compound & space group & case & theory & remark & result \\
\hline
Pb4MnSe2Te3 & I4mm & - & HSE06 hybrid DFT & not the ground state & largest single-site spin moment (m_max) 4.657 μB \\
intermetallic RhCo3Ni2Al6 & I4/mmm & - & r2SCAN meta-GGA & doubtful & average volume per atom 12 Å³/atom \\
intermetallic MnCr2Co3 & C2/m & - & HSE06 hybrid DFT & - & average volume per atom 10 Å³/atom \\
intermetallic Rh4CuAl3 & Pmmm & at p = 1.5 GPa & DFT (PBEsol) & - & average volume per atom 13 Å³/atom \\
mercury manganese telluride (HgMn6Te7) & I-4m2 & at the lattice parameters of HgZn6Te7 & r2SCAN meta-GGA & doubtful: the gap is so narrow that the bands may be crossed or inverted & theoretical band gap E_g 0.1 eV \\
intermetallic TaMnCoRh & I-4m2 & - & DFT-LDA & - & DOS near E_F (about ±0.4 eV) 1.085 states/eV per atom; largest single-site spin moment (m_max) 1.727 μB \\
intermetallic Hf3FeCu & Fmmm & - & DFT-LDA & - & DOS near E_F (about ±0.2 eV) 0.894 states/eV per atom \\
Ga6AlN6As & R3m & at 2 GPa & r2SCAN meta-GGA & - & a-axis lattice constant 3.220 Å; unit cell dimension c 57.85 Å; ρ 5.794 g/cc; nearest-neighbor distance averaged over all atoms 1.970 Å; mean bond length between the N site and its 4 nearest neighbours 1.955 Å \\
TiPdPt6 & C2/m & - & PET-OMAD-S (machine-learned potential) & - & lowest q = 0 optical phonon frequency ν_opt (minus sign if imaginary) 79.48 cm^-1 \\
lithium sulfide (LiS) & I4/mmm & - & DFT (PBEsol) & - & direction-averaged hole mass m_h (harmonic mean) 0.775 m_e \\
CdI2-type SiS2 & P-3m1 & - & r2SCAN meta-GGA & - & direction-averaged hole mass m_h (harmonic mean) 0.476 m_e \\
zinc gallium aluminum oxide (ZnGaAlO4) & I-4 & - & HSE06@PBE & - & theoretical lowest direct bandgap 4.710 eV \\
MgV2P2O10 & C2/m & -1% uniaxial strain along [010] & HSE06 hybrid DFT & - & average volume per atom 12 Å³/atom \\
V3Se2Te4 & P3m1 & FM spin arrangement & HSE06+D3(BJ) & - & theoretical band gap E_g 0.0 eV \\
Ba2LaNbO6 & C2/m & -1.5% uniaxial strain along [010] & HSE06 hybrid DFT & - & theoretical band gap E_g 4.6 eV \\
intermetallic ZnIn8 & I4/mmm & - & DFT (PBEsol) & doubtful & DOS near E_F (about ±0.2 eV) 0.406 states/eV per atom \\
intermetallic Ti2CoAl & I4/mmm & - & r2SCAN meta-GGA & - & formation energy per atom -0.4 eV per atom \\
sodium manganese tin selenide (Na2MnSnSe4) & I-4 & - & HSE06 hybrid DFT & - & largest single-site spin moment (m_max) 4.412 μB \\
B2 RhAl & Pm-3m & -0.75% biaxial strain in the (001) plane & LAK & - & average volume per atom 13 Å³/atom \\
CrV2MoO6 & R3 & -2.4% biaxial strain in the (0001) plane, other dimensions held & DFT (PBEsol) & doubtful & strain energy E_s 17.55 meV/atom \\
COTe & R3m & at p = 1 GPa & optB88-vdW & - & direction-averaged hole mass m_h (harmonic mean) 1.252 m_e \\
calcium titanium niobium oxide (CaTiNb2O8) & I-4m2 & at the lattice parameters of CaZrNb2O8 & HSE06 hybrid DFT & - & nearest-neighbor distance averaged over all atoms 1.910 Å; mean bond length between the Ti site and its 8 nearest neighbours 2.221 Å \\
C4H14Cl2CoN2O6 & P21/c & - & HSE06 hybrid DFT & - & net magnetic moment μ 0.1 μB per atom \\
magnesium beryllium lead phosphide (MgBePb2P4) & I-4 & - & MS0 & - & theoretical lowest direct bandgap 0.703 eV \\